{"formula": "tetragonal TaW2Pd intermetallic", "sg": "P42/mmc", "case": "(2 2 1) facet", "xc": "r²SCAN", "E_vac − E_F [eV]": 4.18}
{"formula": "orthorhombic Cu2Ni4(TeO6)(TeO3)2", "sg": "P21212", "xc": "r2SCAN+U", "formation enthalpy [eV atom⁻¹]": -1.12}